bare TiN film surface, (100) orientation, reaction W(CO)6 → W(CO)5* + CO* (dissociative adsorption), 1.16 nm² cell; r2SCAN+rVV10 (remark: this method missed its lab check on barriers; a higher saddle may lie on the way; its electronic state is in doubt; the saddle covers only a later part of the step; the saddle covers only part of the step; the saddle may be that of another motion); backward reaction barrier: 0.66 eV
the reaction O2* → 2 O* on Ir(111) precovered with 3.1 acac per nm², 1.61 nm² cell, acac: acetylacetonate; harmonic transition-state theory on r2SCAN+rVV10//rev-vdW-DF2 (remark: the same calculation in rev-vdW-DF2 missed its lab check on clean surfaces' barriers; the layer rearranges into a lower form than its reference; an adsorbed state may be short-lived; the layer has a lower arrangement that the search missed; counts from the reactant's rearranged layer; the search may have missed a lower arrangement of the layer); log10 of the forward rate constant in s⁻¹ at 200 °C: 11.9; log10 of the forward rate constant in s⁻¹ at 300 °C: 12.1; log10 of the forward rate constant in s⁻¹ at 400 °C: 12.3
m-HfO2, S(O)-V(O) complex, on the O site with 3 Hf neighbours at a mean 2.08 Å and the O site with 3 Hf neighbours at a mean 2.08 Å, net spin 1 μB at charge +3 and 0 μB at charge +2, in a metastable form at charge +2; HSE06 (remark: it has rearranged away from the named sites; one charge is never the lowest (negative U)); (+3/+2) level relative to the valence band maximum: 1.11 eV; (+3/+2) level's depth below the conduction band minimum: 4.61 eV
gaseous HfCl3(OCH2CF3), name: trichloro(2,2,2-trifluoroethoxo)hafnium; G0W0@ωB97X-D3(BJ)//ωB97X-D3(BJ) (remark: not checked against measurements); IE of occupied level 1, numbered from the top with degenerate levels merged: 11.9 eV; IE of occupied level 2, numbered from the top with degenerate levels merged: 11.9 eV; IE of occupied level 3, numbered from the top with degenerate levels merged: 12.5 eV; IE of occupied level 4, numbered from the top with degenerate levels merged: 12.6 eV; IE of occupied level 5, numbered from the top with degenerate levels merged: 13.0 eV; IE of occupied level 6, numbered from the top with degenerate levels merged: 13.0 eV
Si–O scission (cluster: Si(OSiH3)(CH3)2-OSiH3, model for: low-k OSG, etchant: aq. H2PO4⁻), 3 further explicit waters, etchant at 1 mol/L, associative path; LC-ωPBE-D3(BJ)/SMD//B3LYP-D4 (remark: this method missed its lab check); relative Gibbs energy of the pre-reactive complex (25 °C, separated reactants as zero): 22.2 kJ mol⁻¹; ΔG of the adduct intermediate with respect to the separate reactants at 25 °C: 76.4 kJ mol⁻¹; G(TS2) − G(separated reactants) for Si–O bond breaking with H transfer at 25 °C: 85.1 kJ mol⁻¹; G_rel of the product complex (25 °C, reference: infinitely separated reactants): 15.0 kJ mol⁻¹
MoO2Cl2 adsorbed on GaAs(110), with one OH on each top Ga and one H on each top As, coverage 0.74 per nm², intact; r2SCAN+rVV10 (remark: the surface is metastable, as it has a lower form; at best metastable, as a reacted form is lower in r2SCAN+rVV10); surface deformation energy: 0.39 eV; deformation energy of the adsorbate: 0.94 eV; interaction energy (E_int) of the distorted fragments, adsorbate and surface: -2.62 eV; ΔEc,nl on adsorption (nonlocal dispersion term): -0.34 eV; ΔE_ZPE on adsorption: 0.02 eV; maximum harmonic frequency of the adsorbate: 986 cm⁻¹
monoclinic-phase (001) HfO2 on top of a-SiO2, Hf atom (bonded to 7 O at 2.02 to 2.31 Å; 6.5 Å from the defect's centre; 4.1 Å into the monoclinic HfO2 from the interface) at interstitial H (charge +1; 0.2 Å into the monoclinic HfO2 from the interface) in a stack; r2SCAN ΔSCF on HSE06 geometries (remark: atoms' shifts narrowly missed their lab check; one small model of the interface; the frozen core made Hf's shifts 21% too large in test molecules); ΔEB(Hf 4f) relative to the same atom in the defect-free system: 0.19 eV
gas-phase reaction VOCl3 + CH3OH → VO(CH3O)Cl2 + HCl; CCSD(T)//ωB97X-D3(BJ) (remark: the same calculation in ωB97M-V missed its lab check on transition metals' reaction enthalpies); 298 K reaction enthalpy: -26.5 kJ mol⁻¹
low quartz (O2Si), Zr(Si)-Zr(Si) complex, charge +1, spin 1/2, about C1 symmetry, nucleus: O with 2 Zr at 2.10 to 2.17 Å, with the most spin; HSE06; spin-up minus spin-down p occupation in the atom's PAW sphere: 0.698 electrons
reaction Zr(MeCp)* + H* → Zr* + MeCpH* on Si-terminated ZrSi2(021) (axes c < a < b), MeCpH: 1-methylcyclopentadiene; harmonic transition-state theory on RPBE//rev-vdW-DF2 (remark: the path's real top is probably higher; only an estimate, as no saddle converged); log10 of the forward reaction rate per site in s⁻¹ at unit coverages and 200 °C: -14.5; log10 of the forward reaction rate per site in s⁻¹ at unit coverages and 300 °C: -9.9; log10 of the forward reaction rate per site in s⁻¹ at unit coverages and 400 °C: -6.6; common logarithm of the rate constant of the back reaction in s⁻¹ per site, at 300 °C and unit coverages: 13.1
clean Si(001)-2×1, band of the Ge-H stretch of GeH bonded to Ge and two Si (one mode per cell) at the reacting site after the step Ge2H6(g) → Ge2H5* + H* (at the two atoms of one dimer (bare Ge and bare Ge)), 2.4 nm² cell; rev-vdW-DF2 (remark: the product may have lower forms); harmonic vibrational wavenumber ν̃: 1968 cm⁻¹
bare MgO(100), one impact of a neutral 25 eV Ar atom, incident along the normal, aimed at a point 0.1 Å from the highest Mg atom, on a line that passes 0.10 Å from Mg at the top and 0.09 Å from O 2.1 Å below the top, slab at 0 K, depths below the host's highest atom, negative above it; r2SCAN molecular dynamics (remark: the total energy wasn't well conserved; one trajectory, not a mean); potential energy gained by the system at time 61.1 fs: 16.24 eV; potential energy gained by the system at time 83.2 fs: 12.39 eV; potential energy gained by the system at time 100.2 fs: 10.06 eV; potential energy gained by the system at time 115.2 fs: 9.46 eV; potential energy gained by the system at time 130.1 fs: 8.80 eV; potential energy gained by the system at time 145.1 fs: 8.68 eV
rhombohedral Sb2Te3, Nb(Sb), in the growth that favours it most, with chemical potentials relative to the elements of -1.31 eV for Nb and -0.07 eV for Sb; r2SCAN+rVV10 with HSE06 band edges (remark: an unsure finite-size correction; not checked against measurements); E_form at the VBM (q = +2): 0.73 eV; E_form at the VBM (q = +1): 0.84 eV; E_form at the VBM (q = 0): 1.01 eV; defect formation enthalpy with the Fermi energy at midgap: 1.01 eV
borosilicate glass with an atomic ratio B:Si = 4:15 (modeled as Si30B8O72), reaction Si-O + NH3 → Si-NH2 + H-O of one molecule with one Si-O bond, at one 1.63 Å bond picked for a low transition state and for a low product, with the attacked Si bonded to 4 O, and the leaving O to 1 B and 1 Si at an angle of 137° to the bond, before the molecule comes; r2SCAN+rVV10 (remark: the glass is a bond-switching model); q_Bader(attacked Si): 3.27 e; net atomic charge of the leaving O from Bader analysis: -1.62 e
Zn(C2H5)2 + (CH3)3CNH2 → Zn((CH3)3CNH)(C2H5) + C2H6 (protonolysis, gas phase); PW6B95-D3(BJ)//ωB97X-D3(BJ); 298 K reaction enthalpy: -52.6 kJ mol⁻¹
HfO4Zr (Pc, No. 7), W(Hf)-V(O) complex, polar orthorhombic phase, Hf and Zr in alternate (001) planes, charge +3, spin 1/2, on the O site with 2 Hf and 2 Zr at a mean 2.19 Å, about C1 symmetry, nucleus: O with 1 W at 1.81 Å, 1 Hf at 2.38 Å and 1 Zr at 2.40 Å, 1.81 Å from the atom with the most spin; r2SCAN on HSE06 geometries (remark: in a test radical the isotropic part was over 25% off the all-electron value); isotropic ¹⁷O HFCC: 3.09 MHz; uniaxial hyperfine constant b of the oxygen-17 nucleus (A∥ = a + 2b): -1.99 MHz
zircon (O4SiZr), Y(Zr)-H(i) complex, charge -1, spin 1/2, about C1 symmetry, nucleus: Y with 8 O at 2.22 to 2.50 Å, part of the defect, 3.74 Å from the atom with the most spin; r2SCAN on HSE06 geometries (remark: this charge is never the stable one); local spin population from Voronoi analysis: 0.001 electrons
F migration at Rh(100) (toward the bulk), 1.7 F atoms/nm², from its most stable site on the surface to that 2.15 to 4.3 Å deep; rev-vdW-DF2 + harmonic transition-state theory (remark: not checked against measurements; the saddle leads to a state with a displaced host atom); log10 of the rate coefficient in 1/s at 200 °C: -45.9; log10 of the rate coefficient in 1/s at 300 °C: -35.8; log10 of the rate coefficient in 1/s at 400 °C: -28.7
Y-segregated Cu(111)/Ru(0001) coincidence interface, one solute atom per 0.72 nm², matched at 13:12 surface cells, rotated by 16.1°, Ru strained by -2.7% and -2.7%; r²SCAN (remark: this method missed its lab check; an idealized interface, with no sites tried inside the Ru; the conductor would break within itself first); Rice-Wang ΔW_sep per solute, solute retained on the cleaved Ru surface (< 0 embrittling): -1.42 eV; change in work of separation per area for cleavage that leaves the solute on ruthenium: -0.32 J/m²
amorphous GaZnO_x (Ga/Zn = 2/1), H atom (of a hydroxyl; nearest O at 1.000 and 1.66 Å; its O has Ga at 1.90 Å (which has 4 O), Ga at 1.93 Å (4 O)) at interstitial H (charge +1; as a hydroxyl; nearest metals Ga at 2.4 Å, Zn at 2.5 Å, Ga at 2.5 Å, Ga at 2.6 Å and Zn at 3.3 Å); r²SCAN (remark: such values missed their lab check, which had only other elements; a learned potential made the glass); ²H quadrupole coupling constant C_Q: 0.193 MHz; ηQ: 0.10
reaction Co(iPr-amd)2* → Co(CH3CH(CH2)NC(CH3)NCH(CH3)CH3)(iPr-amd)* + H* on Co/Si-terminated CoSi(100) precovered with 0.6 iPr-amd per nm², 1.56 nm² cell, iPr-amd: N,N'-diisopropylacetamidinate; harmonic transition-state theory on RPBE//rev-vdW-DF2 (remark: an adsorbed state may be short-lived; the barrier may be far too high, as the path may not begin at the reactant's lowest pose; may be too fast, as any rise to the separated fragments isn't counted; may be bound too weakly, as this method favours another spin; the reactant is unbound in this method, so this means little); log10 of the forward rate constant in s⁻¹ at 200 °C: -7.8; log10 of the forward rate constant in s⁻¹ at 300 °C: -4.4; log10 of the forward rate constant in s⁻¹ at 400 °C: -2.0
interstitial O near the interface of amorphous HfO2 on amorphous Al2O3, 3.2 Å into the amorphous HfO2 from interface 2, bonded to 1 Al + 1 Hf + 1 O at charge +2, bonded to 1 Al + 2 Hf at charge -2; HISS (remark: one site in one model; the same calculation in HSE06 missed its lab check); effective correlation energy U_eff at charge state 0: 1.20 eV
amorphous 1:3:6 indium-gallium-zinc oxide, Zn atom (bonded to 4 O; to 5 O without the defect; 2.54 Å from the defect) at an O vacancy (charge 0; the missing O was bonded to 1 Ga and 3 Zn; nearest metals Ga at 1.4 Å, Zn at 1.7 Å, Zn at 1.8 Å, Zn at 2.5 Å and Zn at 3.5 Å); LAK on r2SCAN geometries (remark: such values missed their lab check; a learned potential made the glass); ⁶⁷Zn C_Q: 14.2 MHz
alpha-Al2O3 (R-3c, No. 167), Hf(Al)-H(i) complex, net spin 0 μB at charge +2 and 1 μB at charge +1, in a metastable form at charge +2; HISS (remark: one charge is never the lowest (negative U); the pair isn't bound at some charges; such values missed their lab check); vertical emission energy for radiative electron capture at charge state +2: 1.46 eV; E_abs for electron photoemission to the conduction band from q = +1 (vertical): 8.84 eV; vertical luminescence energy for valence-band hole capture, initial defect charge +1: 0.61 eV; vertical absorption energy for exciting a valence band electron to the defect at charge +2: 7.98 eV
surface reaction SiH3SiHSiH2_ads → SiH3SiH_ads + SiH2_ads at the Co/Si-terminated (110) surface of CoSi2; rev-vdW-DF2 (remark: this method missed its lab check; the saddle has no imaginary mode on a rigid slab; the barrier may be too low, as DFT didn't follow the whole path); activation energy from the adsorbed reactant: 0.24 eV
Ru substituting for Cu at the (211) twin boundary in θ-CuAl2, one solute atom per 0.74 nm²; RPBE (remark: not checked against measurements); free-surface minus interface segregation energy per solute atom (Rice-Wang, negative = embrittling), with the most stable site on either fracture surface: 0.04 eV
amorphous 1:1:2 indium-gallium-zinc oxide, O atom (bonded to 2 In, 1 Ga and 1 Zn; to 2 In and 1 Ga without the defect; 3.66 Å from the defect) at an O vacancy holding one H (charge -1; as H on metal; the missing O was bonded to 1 In and 3 Zn; nearest metals Zn at 1.7 Å, In at 1.8 Å, Zn at 2.2 Å, Zn at 2.5 Å and Zn at 3.5 Å); r²SCAN (remark: such values missed their lab check; a learned potential made the glass; it may ionize in a larger cell; metals trap two of the electrons, and in HSE06 such forms are almost never as stable as charge +1); ¹⁷O quadrupolar coupling constant C_Q: 4.56 MHz; ηQ: 0.73
(001)-oriented monoclinic HfO2 between (001)-oriented Ti3AlC electrodes, Al atom (bonded to 1 O at 1.86 Å and 7 Ti at 2.79 to 3.07 Å; bonded to the added O; in the electrode's outer plane) at interstitial O (1.9 Å into the monoclinic HfO2(001) from the electrode's outer plane) in a stack; PBEsol ΔSCF on r2SCAN geometries (remark: atoms' shifts narrowly missed their lab check; one small model of the interface; the stack's own moments are left out; the frozen core made Al's shifts 12% off in test molecules); ΔBE of Al 2p (reference: mean line inside the electrode, defect absent): 0.76 eV; initial-state Al 2p CLS vs. the mean electrode-interior line without the defect: 0.69 eV; ΔEB(Al 2p), final-state component, with zero at the mean line inside the electrode of the defect-free stack: 0.07 eV
glassy In2O3, O atom (bonded to 3 In; to 4 In without the defect; 3.47 Å from the defect) at interstitial H (charge +1; as a hydroxyl; nearest metals In at 2.6 Å, In at 2.7 Å, In at 3.1 Å, In at 3.3 Å and In at 3.4 Å); r²SCAN (remark: such values missed their lab check; a learned potential made the glass; includes a lasting rearrangement of the glass); ¹⁷O quadrupolar coupling constant C_Q: 3.56 MHz; ηQ: 0.35
V_O defect in the interface region of Al2O3 on GaN(0001), 1.1 Å into the amorphous Al2O3 from interface 1, the Ga face, (0001), of GaN against Al2O3; HSE06 (remark: one site in one model; includes a wider rearrangement of the stack; a lower structure may be missing; this method missed its lab check); ε(+2/0) − E_VBM, GaN: 2.45 eV
gas-phase protolysis NiCp2 + PH3 → Ni(PH2)Cp + CpH; transition-state theory with Eckart tunneling on r2SCAN-D4//ωB97X-D3(BJ) (remark: the same calculation in ωB97M-V missed its lab check on rates); log10 k at 100 °C (high-pressure limit, k in cm³ molecule⁻¹ s⁻¹): -27.1; log10 k at 200 °C (high-pressure limit, k in cm³ molecule⁻¹ s⁻¹): -23.9; log10 k at 300 °C (high-pressure limit, k in cm³ molecule⁻¹ s⁻¹): -21.9; log10 k at 400 °C (high-pressure limit, k in cm³ molecule⁻¹ s⁻¹): -20.4
amorphous InGaO_x (In/Ga = 1/5), O atom (bonded to 2 In and 1 Ga; 3.15 Å from the defect) at an O vacancy (charge 0; the missing O was bonded to 3 Ga; nearest metals Ga at 1.5 Å, Ga at 1.8 Å, Ga at 2.4 Å, Ga at 2.9 Å and In at 3.6 Å); HSE06 on r2SCAN geometries (remark: such values missed their lab check; a learned potential made the glass); ¹⁷O quadrupolar coupling constant C_Q: 4.80 MHz